First-principles data

Crystal & System & Functional & Remark & Result \\
\hline
reaction Ru(dmbd)(CO)3* → Ru(dmbd)(CO)2* + CO* on Ru(0001) precovered with 0.6 dmbd per nm² & 1.59 nm² cell, dmbd: 2,3-dimethylbutadiene & r2SCAN+rVV10//rev-vdW-DF2 & the same calculation in rev-vdW-DF2 missed its lab check on clean surfaces' barriers; a ligand is bound by another atom than usual & activation energy from the adsorbed reactant 0.11 eV \\
bond scission of adsorbed CH$_2$CH(CH$_2$)O that gives CH$_2$CH(CH)O* and H* on rhodium (211) & - & r2SCAN+rVV10//rev-vdW-DF2 & the same calculation in rev-vdW-DF2 missed its lab check; the slab's lower magnetic state isn't used & activation energy from the adsorbed reactant 0.20 eV \\
bond scission of adsorbed SiI(CH$_3$)$_3$ that gives Si(CH$_3$)$_3$* and I* on molybdenum (110) & - & r2SCAN+rVV10//rev-vdW-DF2 & the same calculation in rev-vdW-DF2 missed its lab check & activation energy from the adsorbed reactant 0.13 eV; transition-state energy relative to the gas-phase reactant -1.12 eV \\
cyclo[C(CHC)CCCHCH]* → CCHCHC(C)CHC* on Ir(111) & - & optB88-vdW//rev-vdW-DF2 & the same calculation in rev-vdW-DF2 missed its lab check; the saddle has no imaginary mode on a rigid slab; DFT didn't follow the whole path & activation energy from the adsorbed reactant 0.26 eV \\